When Sn3SeTe2 (space group P3m1) is calculated with r2SCAN, the calculated E_g (direct) is 0.303 eV.
We ran r2SCAN on Ti2Pt3 (space group C2/m) and found that its electronic density of states near the Fermi level (within about 0.2 eV) is 0.802 states/eV per atom, its intraband plasma frequency ω_p (isotropic average) is 3.171 eV and its orientationally averaged ρλ figure of merit is 13.77 10⁻¹⁶ Ω m².
We ran HISS on CrZnAl2 (space group I-4m2) and found that its Hill-averaged Poisson ratio is 0.211, its polycrystalline P-wave velocity is 7.166 km/s, its speed of sound (shear waves, polycrystal) is 4.337 km/s and its θ_D from elastic constants is 602.7 K.
When NbW2MoC4 (space group Cmm2) is calculated with PET-OMat-S (machine-learned potential), the softest optical mode frequency at q = 0 (negative if unstable) is 191.9 1/cm.